Computed values

At the r2SCAN meta-GGA level, bismuth indate (BiInO3) (R3c, no. 161) shows an energy of formation of -1.54 eV/atom.
At the r2SCAN+rVV10 level, Ba2MgCd3 (R-3m) shows an energy of formation of -0.27 eV/atom.